amorphous HfO2 surface bearing 6.7 OH groups per nm², reaction Hf(NEtMe)4 → HfC12H32N4(H)* (in which the surface's O-H bond parts, with what it took from the surface in brackets; Hf(NEtMe)4 = tetrakis(ethylmethylamido)hafnium) at a full inhibitor layer of ethanol (bound by EtOH + OH* → C2H5O* + H2O; 5.9 per nm²), less one molecule per cell,, 1.19 nm² periodic slab model; r²SCAN+rVV10 (remark: an unconfirmed saddle; one patch of a glass that a learned potential made); transition-state N–H distance (reacting atoms) 1.30 Å; transition-state O–H distance (reacting atoms) 1.20 Å; transition-state Hf–O distance (reacting atoms) 4.38 Å